Computed values

With DFT (PBEsol), we obtain for Se on the Sb site (Se_Sb) (site 3 of 4) in Al4CdSb4S (space group R3m) (1 in every 16 substituted) (remark: doubtful: the moment doesn't fit the electron count, so bands are partly filled on this k-mesh) a total spin magnetic moment of the cell of 0.555 μB and a largest local magnetic moment (spin contribution) of 0.018 μB.
With r2SCAN+rVV10, we obtain for Fe substituting for Nb (site 2 of 2) in NbIr (space group Pmma) (1 in 12) (remark: doubtful) a total spin magnetic moment of the cell of 2.062 μB.